DFT results

At the OFR2 level, orthorhombic Zr4Zn6AlSn5 in Fmmm shows a N(E) within ~0.4 eV of E_F of 0.430 states/eV per atom.
At the HSEsol level, a neutral tellurium antisite on the selenium site (Te_Se) (site 2 of 3) in triclinic Hf4S3Se3Te2 in P1 (24-atom cell) shows a N(E) within ~0.4 eV of E_F of 0.131 states/eV per atom.
At the PBEsol level, a manganese-for-iridium substitution (Mn_Ir) (site 2 of 2) in tetragonal Zr2CrIr2CuAl2 in P-4m2 (1 in 8) shows a N(E) within ~0.4 eV of E_F of 0.499 states/eV per atom, a degree of spin polarisation around E_F of -30.63 %, a M_tot per cell of 7.971 μ_B and a maximum atom-resolved spin moment of 2.085 μ_B.
According to PBEsol, a neutral Pd vacancy (site 1 of 4) in TaPd9Zn2 in P4/mmm (48-atom cell) has a N(E) within ~0.4 eV of E_F of 0.725 states/eV per atom.